First-principles data

| crystal | symmetry | method | lowest optical phonon at the zone centre (negative if imaginary) [cm⁻¹] |
|---|---|---|---|
| W3C2 | Cmcm | SevenNet-0 (machine-learned potential) | 31.25 |
| YFeNi4 | F-43m | PET-OMat-S (machine-learned potential) | 88.25 |